DFT results

* α-cristobalite SiO2(101) with a single-silanol density of 4.9 nm⁻², band of the O-H stretch of OH bonded to Hf (one mode per cell) at the reacting site after the step O-HfCl3* + H2O → O-HfCl2(OH)* + HCl (earlier: HfCl4 binds at O-H and loses Cl as HCl), 1.6 nm² surface cell: rev-vdW-DF2 (remark: the product may have lower forms) bond length averaged over the stretching bonds 0.973 Å
* [Co(C3H3O4)(H2O)5]⁺(aq), octahedral, quartet, ligand bound by 1 carboxyl O, protonated at carboxyl O; ligand, in any protonation state: malonate: B3LYP-D4/C-PCM with no outer waters r(O–H) for the most positive H 0.971 Å, vibrational zero-point energy 495.9 kJ/mol, CN of Co 6
* amorphous Si3N4 with surface densities of 4.3 NH2 and 4.3 NH per nm², reaction N-H* + Ru(EtCp)2 → N-Ru(EtCp)* + EtCpH (Ru(EtCp)2 = bis(ethylcyclopentadienyl)ruthenium) at a full inhibitor layer of 2,2,6,6-tetramethyl-3,5-heptanedione (enol) (bound by Hthd + NH2* → C11H19O2* + NH3; 1.7 per nm²), less one molecule per cell,, surface cell area 1.16 nm²: rev-vdW-DF2//r2SCAN+rVV10 (remark: not checked against measurements; crowded by its periodic images; its edge-sharing tetrahedra may be unusually reactive; one patch of a glass that a learned potential made; the reference layer relaxed to a lower form; the slab has a lower form) E_TS − E_IS, with the adsorbed state as initial state (IS) 2.49 eV
* InGaZnO4 (IGZO) (P2/m), Sb replacing Ga, Ga and Zn ordered in rows, charge +1, spin 1/2, about Cs symmetry, nucleus: Sb with 5 O at 1.94 to 2.15 Å, part of the defect and with the most spin: PBEsol on HSE06 geometries (remark: this charge is never the stable one) ¹²¹Sb nuclear quadrupole coupling constant 57.1 MHz, Voronoi spin population of the atom 0.234 electrons